First-principles data

## gaseous XeF2, name: xenon difluoride
ωB97X-D3(BJ) results
zero-point vibrational energy: 0.097 eV

## gaseous EtCOMe, name: 2-butanone
ωB97X-D3(BJ) results
zero-point vibrational energy: 3.078 eV

## gaseous WCl3(OH)⁺, doublet, cation of: trichloro(hydroxo)tungsten
ωB97X-D3(BJ) results
zero-point vibrational energy: 0.470 eV
harmonic frequency of the softest vibrational mode: 88 1/cm
ω_max (harmonic): 3792 1/cm

## gaseous CF3CH=CHCF3, name: (E)-1,1,1,4,4,4-hexafluoro-2-butene
ωB97X-D3(BJ) results
zero-point vibrational energy: 1.720 eV

## gaseous GaBr3(SMe2)⁺, doublet, cation of: tribromo(dimethyl sulfide)gallium
ωB97X-D3(BJ) results
zero-point vibrational energy: 2.213 eV

## gaseous SeMe(NCO)⁺, doublet, cation of: (isocyanato)(methyl)selenium
ωB97X-D3(BJ) results
zero-point vibrational energy: 1.389 eV
harmonic frequency of the softest vibrational mode: 96 1/cm
ω_max (harmonic): 3194 1/cm

## gaseous TaCl4(StBu)⁺, doublet, cation of: (tert-butanethiolato)tetrachlorotantalum
ωB97X-D3(BJ) results
zero-point vibrational energy: 3.530 eV

## gaseous VOCl2⁺, singlet, cation of: dichlorooxovanadium
ωB97X-D3(BJ) results
zero-point vibrational energy: 0.185 eV

## gaseous CoBr, name: cobalt monobromide
ωB97X-D3(BJ) results
zero-point vibrational energy: 0.019 eV
vibrational constant ω_e: 306 1/cm

## gaseous HSCH2CH2SH⁺, doublet, cation of: 1,2-ethanedithiol
ωB97X-D3(BJ) results
zero-point vibrational energy: 2.106 eV

## gaseous SiMe(NH2)2⁻, singlet, anion of: diamido(methyl)silicon
ωB97X-D3(BJ) results
zero-point vibrational energy: 2.375 eV

## gaseous Si(NiPr2), name: (diisopropylamido)silicon
ωB97X-D3(BJ) results
zero-point vibrational energy: 5.359 eV

## gaseous MoCl4(NCMe), name: (acetonitrile)tetrachloromolybdenum
ωB97X-D3(BJ) results
zero-point vibrational energy: 1.445 eV

## gaseous SiCl(OEt)⁻, doublet, anion of: chloro(ethoxo)silicon
ωB97X-D3(BJ) results
zero-point vibrational energy: 1.944 eV

## gaseous ScF3⁻, doublet, anion of: scandium trifluoride
ωB97X-D3(BJ) results
zero-point vibrational energy: 0.136 eV

## gaseous GeF3I⁻, doublet, anion of: trifluoroiodogermane
ωB97X-D3(BJ) results
zero-point vibrational energy: 0.174 eV
harmonic frequency of the softest vibrational mode: 58 1/cm
ω_max (harmonic): 632 1/cm

## gaseous SnMe3(Me-amd)⁻, doublet, rearranged, anion of: (N,N'-dimethylacetamidinato)trimethyltin
ωB97X-D3(BJ) results
remark: the ion is at best metastable
zero-point vibrational energy: 6.451 eV

## gaseous AlCl2(OtBu), name: (tert-butoxo)dichloroaluminium
ωB97X-D3(BJ) results
zero-point vibrational energy: 3.549 eV

## gaseous IrF⁻, quartet, anion of: iridium monofluoride
ωB97X-D3(BJ) results
zero-point vibrational energy: 0.027 eV
vibrational constant ω_e: 439 1/cm

## gaseous FeOBr⁻, quintet, anion of: bromooxoiron
ωB97X-D3(BJ) results
zero-point vibrational energy: 0.084 eV

## gaseous Co(PF3)2⁺, triplet, cation of: bis(trifluorophosphine)cobalt
ωB97X-D3(BJ) results
zero-point vibrational energy: 0.589 eV

## gaseous Ag(NH3)⁺, singlet, cation of: amminesilver
ωB97X-D3(BJ) results
zero-point vibrational energy: 1.050 eV
harmonic frequency of the softest vibrational mode: 363 1/cm
ω_max (harmonic): 3591 1/cm

## gaseous Se(CF3)2⁻, doublet, anion of: bis(trifluoromethyl)selenium
ωB97X-D3(BJ) results
zero-point vibrational energy: 0.695 eV

## gaseous Si(iBu)F2, name: difluoro(isobutyl)silicon
ωB97X-D3(BJ) results
zero-point vibrational energy: 3.501 eV

## gaseous SeCl(NCO)⁺, doublet, cation of: chloro(isocyanato)selenium
ωB97X-D3(BJ) results
zero-point vibrational energy: 0.409 eV
harmonic frequency of the softest vibrational mode: 82 1/cm
ω_max (harmonic): 2362 1/cm

## gaseous Zr(NMe2)2(OH)⁻, singlet, anion of: bis(dimethylamido)(hydroxo)zirconium
ωB97X-D3(BJ) results
zero-point vibrational energy: 4.721 eV

## gaseous GeCl2(PMe3)⁻, doublet, anion of: dichloro(trimethylphosphine)germanium
ωB97X-D3(BJ) results
zero-point vibrational energy: 3.181 eV

## gaseous InMe2(OH2)⁻, singlet, in loosely held pieces, anion of: aquadimethylindium
ωB97X-D3(BJ) results
zero-point vibrational energy: 2.466 eV

## gaseous ZrF⁺, triplet, cation of: zirconium monofluoride
ωB97X-D3(BJ) results
zero-point vibrational energy: 0.046 eV
vibrational constant ω_e: 747 1/cm

## gaseous Si(NEtMe)(OMe)2, name: (ethylmethylamido)dimethoxosilicon
ωB97X-D3(BJ) results
zero-point vibrational energy: 5.375 eV

## gaseous PbCl2, name: lead dichloride
ωB97X-D3(BJ) results
zero-point vibrational energy: 0.048 eV

## gaseous GeHBr2⁺, singlet, cation of: dibromogermyl radical
ωB97X-D3(BJ) results
zero-point vibrational energy: 0.266 eV